First-principles data

Crystal  Case  Method  Remark  Ga 2p3/2 binding energy (referenced to the vacuum level of the adsorbate-free surface, calibrated to one measured line) [eV]
bare, unpassivated amorphous InGaZnO4  surface Ga atom (bonded to 4 O, and to N of the adsorbate; 2.0 Å below the adsorbate-free surface's top heavy atom) beside intact adsorbed Hf(NMe2)4, θ = 0.86 nm⁻²  r2SCAN ΔSCF on r2SCAN+rVV10 geometries  its lab check passed, but had no case like this; one small patch, and a learned potential made the glass; partly dissociated, with a bond stretched by over 18%; its calibration, in a metal, may not carry over  1123.05